Simulation summary

crystal, case, functional, result
polar Pca2₁ ZrO2 containing Mg on 3.12% of cation sites together with compensating O-site vacancies on 1.56% of O sites, "coherent with the (111) plane of the polar phase at -3% biaxial strain, in its own most stable orientation, one SQS supercell (Zr31MgO63)", r2SCAN+rVV10, mean Bader charge on Mg atoms 1.76 e; mean Bader charge on Zr atoms 2.68 e; mean Bader charge on O atoms -1.35 e
polar Pca2₁ HfO2 containing Mg on 3.12% of cation sites together with compensating O-site vacancies on 1.56% of O sites, "(001) layer biaxially strained by -3%, one Hf31MgO63 quasirandom cell, no configurational averaging", r2SCAN+rVV10, mean Bader charge on Mg atoms 1.76 e; mean Bader charge on Hf atoms 2.72 e; mean Bader charge on O atoms -1.36 e
"O-deficient, Mg-doped monoclinic Hf0.5Zr0.5O2 (P21/c), 3.12% of cation sites holding Mg and 1.56% of O sites empty for charge neutrality", "coherent with the (111) plane of the polar phase at +1% biaxial strain, in its own most stable orientation, one SQS supercell (Zr16Hf15MgO63)", r2SCAN+rVV10, mean Bader charge on Mg atoms 1.76 e; mean Bader charge on Hf atoms 2.72 e; mean Bader charge on Zr atoms 2.67 e; mean Bader charge on O atoms -1.35 e